Computed values

Q: What does BEEF-vdW give for VFeNi2 (space group P4/mmm) (remark: doubtful)?
A: The net spin moment is 0.21 μ_B/atom.

Task: estimate the SOGGA11 result for the uranium germanide UGe<sub>2</sub> (space group Cmmm).
Answer: net spin moment 0.47 μ_B/atom
Measurements on UGe2 (Cmmm) find a saturation moment per atom of 0.467 μB.